DFT results

Task: estimate the r²SCAN+U result for Cr2MnO4 (Fd-3m) (at 300 K).
Answer: cubic anharmonic force as a percentage of the harmonic force at classical thermal displacements 15, four-phonon percentage of the total scattering rate of heat-carrying phonons 4 and Wigner coherence term as a percentage of total κL 1

Q: What does r²SCAN+rVV10 give for HfS6Zr (Pm) (at 300 K)?
A: The cubic anharmonic force as a percentage of the harmonic force at classical thermal displacements is 16, the four-phonon percentage of the total scattering rate of heat-carrying phonons is 9 and the Wigner coherence term as a percentage of total κL is 1.

Q: What does r2SCAN give for BaO8PtV2 (P-3) (at 600 K)?
A: The cubic anharmonic force as a percentage of the harmonic force at classical thermal displacements is 21, the four-phonon percentage of the total scattering rate of heat-carrying phonons is 22 and the Wigner coherence term as a percentage of total κL is 32.

Task: estimate the r²SCAN+rVV10 result for CoCsHoSe3 (Cmcm) (at 600 K).
Answer: cubic anharmonic force as a percentage of the harmonic force at classical thermal displacements 30, four-phonon percentage of the total scattering rate of heat-carrying phonons 22 and Wigner coherence term as a percentage of total κL 12

Task: estimate the r2SCAN result for F6RhSc (R-3) (at 300 K).
Answer: cubic anharmonic force as a percentage of the harmonic force at classical thermal displacements 18, four-phonon percentage of the total scattering rate of heat-carrying phonons 9 and Wigner coherence term as a percentage of total κL 4

Q: What does r²SCAN+U give for VSiO3 (C2/c) (at 600 K)?
A: The cubic anharmonic force as a percentage of the harmonic force at classical thermal displacements is 19, the four-phonon percentage of the total scattering rate of heat-carrying phonons is 7 and the Wigner coherence term as a percentage of total κL is 7.

Q: What does r2SCAN give for Ca10(PO4)6S (P-3) (at 300 K)?
A: The cubic anharmonic force as a percentage of the harmonic force at classical thermal displacements is 13, the four-phonon percentage of the total scattering rate of heat-carrying phonons is 25 and the Wigner coherence term as a percentage of total κL is 49.

Task: estimate the r2SCAN result for BaO3 (Aea2) (at 300 K).
Answer: cubic anharmonic force as a percentage of the harmonic force at classical thermal displacements 21, four-phonon percentage of the total scattering rate of heat-carrying phonons 22 and Wigner coherence term as a percentage of total κL 11